{"compound": "initially bare GaAs(110), after adsorbing 17.7 H per nm²", "system": "1.35 nm² cell", "method": "r²SCAN+rVV10", "remark": "a rebuilt layer, which a real surface needn't reach; from a provisional projection", "mean H-As ICOHP for added H bonded to 1 As [eV]": -6.12, "⟨ICOBI⟩(H–As), added H, CN_As = 1": 0.95}